CuRu₄Ta₃ [Pmmm], [001] axis strained uniaxially by +4.5% by WC -> density of electronic states g(E) within roughly 0.2 eV on either side of the Fermi level 0.372 states/eV per atom